Simulation summary

DFT-r2SCAN predicts that La<sub>4</sub>Mg<sub>7</sub>Ge<sub>6</sub> in C2/m has an elastic constant (C46) of -4.9 GPa.
r²SCAN+U predicts that MgGa<sub>2</sub>VO<sub>6</sub> in P1 has an elastic constant (C24) of 28.7 GPa, an elastic constant (C25) of -8.4 GPa, an elastic constant (C26) of 1.7 GPa, an elastic constant (C34) of 12.7 GPa, an elastic constant (C35) of -2.3 GPa and an elastic constant (C36) of 0.3 GPa.
r²SCAN+rVV10 gives InSbTe<sub>3</sub> in P2<sub>1</sub>/m an elastic constant (C11) of 59.8 GPa, an elastic constant (C12) of 26.8 GPa, an elastic constant (C13) of 15.8 GPa, an elastic constant (C22) of 67.4 GPa, an elastic constant (C23) of 18.2 GPa and an elastic constant (C33) of 36.8 GPa.
DFT-r2SCAN predicts that ordered Hf<sub>0.25</sub>Zr<sub>0.75</sub>Si in Pm has an elastic constant (C44) of 147 GPa, an elastic constant (C55) of 101 GPa, an elastic constant (C66) of 84.4 GPa, an elastic constant (C15) of -1.0 GPa, an elastic constant (C25) of 0.5 GPa and an elastic constant (C35) of -0.6 GPa.
DFT-r2SCAN gives TiPd<sub>2</sub>In<sub>2</sub> in Pmmn an elastic constant (C44) of 40.8 GPa, an elastic constant (C55) of 40.4 GPa and an elastic constant (C66) of 25.1 GPa.
DFT-r2SCAN gives Zr<sub>6</sub>SnTe in Pm-3 an elastic constant (C11) of 209 GPa, an elastic constant (C12) of 56.6 GPa and an elastic constant (C44) of 21.3 GPa.
DFT-r2SCAN gives Y<sub>2</sub>Pd<sub>2</sub>Zn<sub>3</sub> in C2/m an elastic constant (C46) of 0.5 GPa.
DFT-r2SCAN predicts that praseodymium ruthenate pyrochlore has an elastic constant (C11) of 299 GPa, an elastic constant (C12) of 147 GPa and an elastic constant (C44) of 87.7 GPa.
DFT-r2SCAN predicts that BaMg2FeH8 in P-3m1 has an elastic constant (C11) of 125 GPa, an elastic constant (C12) of 25.9 GPa, an elastic constant (C13) of 24.1 GPa, an elastic constant (C33) of 102 GPa, an elastic constant (C44) of 37.7 GPa and an elastic constant (C14) of -5.7 GPa.
r²SCAN+rVV10 gives La4Se7S in P1 an elastic constant (C44) of 33.2 GPa, an elastic constant (C55) of 33.7 GPa, an elastic constant (C66) of 55.0 GPa, an elastic constant (C14) of -2.2 GPa, an elastic constant (C15) of -0.4 GPa and an elastic constant (C16) of -0.8 GPa.
DFT-r2SCAN predicts that Sr2YPt4Zn3 in P-4m2 has an elastic constant (C11) of 119 GPa, an elastic constant (C12) of 58.7 GPa, an elastic constant (C13) of 76.9 GPa, an elastic constant (C33) of 141 GPa, an elastic constant (C44) of 22.1 GPa and an elastic constant (C66) of 36.3 GPa.
DFT-r2SCAN predicts that NiV2Se4 in C2/m has an elastic constant (C11) of 132 GPa, an elastic constant (C12) of 35.7 GPa, an elastic constant (C13) of 41.4 GPa, an elastic constant (C22) of 137 GPa, an elastic constant (C23) of 53.4 GPa and an elastic constant (C33) of 137 GPa.
DFT-r2SCAN gives Ca3Ga2Ge3O12 in Ia-3d an elastic constant (C11) of 258 GPa, an elastic constant (C12) of 93.1 GPa and an elastic constant (C44) of 80.5 GPa.
DFT-r2SCAN predicts that ScMn<sub>2</sub> in Cmcm has an elastic constant (C11) of 178 GPa, an elastic constant (C12) of 21.5 GPa, an elastic constant (C13) of 18.9 GPa, an elastic constant (C22) of 139 GPa, an elastic constant (C23) of 23.8 GPa and an elastic constant (C33) of 153 GPa.
r²SCAN+rVV10 gives BaAgInP2 in C2/m (remark: elastically unstable) an elastic constant (C11) of 73.2 GPa, an elastic constant (C12) of 26.0 GPa, an elastic constant (C13) of 30.5 GPa, an elastic constant (C22) of 108 GPa, an elastic constant (C23) of 37.8 GPa and an elastic constant (C33) of 103 GPa.
DFT-r2SCAN predicts that CaPuO<sub>2</sub>I in P2<sub>1</sub>/m has an elastic constant (C11) of 61.7 GPa, an elastic constant (C12) of 25.5 GPa, an elastic constant (C13) of 26.3 GPa, an elastic constant (C22) of 97.5 GPa, an elastic constant (C23) of 31.6 GPa and an elastic constant (C33) of 80.2 GPa.
DFT-r2SCAN predicts that Ba<sub>2</sub>AgZn<sub>2</sub> in C2/m has an elastic constant (C46) of -0.5 GPa.
DFT-r2SCAN predicts that cesium sodium hexacyanoferrate(III) (Cs<sub>2</sub>NaFe(CN)<sub>6</sub>) in P2<sub>1</sub>/c has an elastic constant (C44) of 7.0 GPa, an elastic constant (C55) of 5.7 GPa, an elastic constant (C66) of 12.5 GPa, an elastic constant (C15) of -0.4 GPa, an elastic constant (C25) of -0.2 GPa and an elastic constant (C35) of -0.1 GPa.
DFT-r2SCAN predicts that Y<sub>6</sub>PtAs<sub>2</sub>Se<sub>3</sub> in C2/m has an elastic constant (C46) of -8.5 GPa.
DFT-r2SCAN gives Sc<sub>6</sub>SiTe<sub>2</sub> in Pnma an elastic constant (C11) of 129 GPa, an elastic constant (C12) of 54.0 GPa, an elastic constant (C13) of 37.7 GPa, an elastic constant (C22) of 118 GPa, an elastic constant (C23) of 46.5 GPa and an elastic constant (C33) of 149 GPa.
DFT-r2SCAN predicts that YAg<sub>7</sub>Al<sub>5</sub> in Imm2 has an elastic constant (C44) of 38.4 GPa, an elastic constant (C55) of 32.6 GPa and an elastic constant (C66) of 34.0 GPa.
DFT-r2SCAN predicts that o-zirconium(IV) nitride has an elastic constant (C11) of 235 GPa, an elastic constant (C12) of 141 GPa, an elastic constant (C13) of 133 GPa, an elastic constant (C22) of 426 GPa, an elastic constant (C23) of 127 GPa and an elastic constant (C33) of 467 GPa.
r²SCAN+rVV10 predicts that Ba<sub>2</sub>ZnZrSe<sub>5</sub> in Cmc2<sub>1</sub> has an elastic constant (C44) of 18.0 GPa, an elastic constant (C55) of 35.0 GPa and an elastic constant (C66) of 30.3 GPa.
DFT-r2SCAN predicts that Zr<sub>2</sub>NbRu<sub>5</sub>Si<sub>2</sub> in P4/mbm has an elastic constant (C11) of 352 GPa, an elastic constant (C12) of 148 GPa, an elastic constant (C13) of 196 GPa, an elastic constant (C33) of 288 GPa, an elastic constant (C44) of 119 GPa and an elastic constant (C66) of 137 GPa.
DFT-r2SCAN gives VPN3 in Amm2 an elastic constant (C44) of 34.5 GPa, an elastic constant (C55) of 89.5 GPa and an elastic constant (C66) of 87.4 GPa.
DFT-r2SCAN gives V<sub>3</sub>Mo<sub>8</sub> in C2/m an elastic constant (C11) of 431 GPa, an elastic constant (C12) of 153 GPa, an elastic constant (C13) of 175 GPa, an elastic constant (C22) of 457 GPa, an elastic constant (C23) of 153 GPa and an elastic constant (C33) of 433 GPa.
DFT-r2SCAN predicts that SrPd2O4 in I41/a has an elastic constant (C16) of 18.5 GPa.
r²SCAN+rVV10 gives In2(O2)F6 in Fmmm (remark: elastically unstable) an elastic constant (C44) of 9.7 GPa, an elastic constant (C55) of -1.6 GPa and an elastic constant (C66) of 10.4 GPa.
DFT-r2SCAN gives CuV<sub>2</sub>Te<sub>4</sub> in Pm an elastic constant (C11) of 87.0 GPa, an elastic constant (C12) of 33.3 GPa, an elastic constant (C13) of 29.9 GPa, an elastic constant (C22) of 80.3 GPa, an elastic constant (C23) of 35.6 GPa and an elastic constant (C33) of 91.3 GPa.
DFT-r2SCAN gives LaPd2Al10 in Fmmm an elastic constant (C44) of 44.5 GPa, an elastic constant (C55) of 39.9 GPa and an elastic constant (C66) of 58.8 GPa.
DFT-r2SCAN predicts that Y2ZnO4 in C2/m has an elastic constant (C44) of 38.2 GPa, an elastic constant (C55) of 68.5 GPa, an elastic constant (C66) of 82.3 GPa, an elastic constant (C15) of -41.9 GPa, an elastic constant (C25) of -26.8 GPa and an elastic constant (C35) of -16.3 GPa.
DFT-r2SCAN predicts that AgCoSe<sub>4</sub> in P2/m has an elastic constant (C11) of 79.0 GPa, an elastic constant (C12) of 31.3 GPa, an elastic constant (C13) of 16.1 GPa, an elastic constant (C22) of 135 GPa, an elastic constant (C23) of 35.6 GPa and an elastic constant (C33) of 87.5 GPa.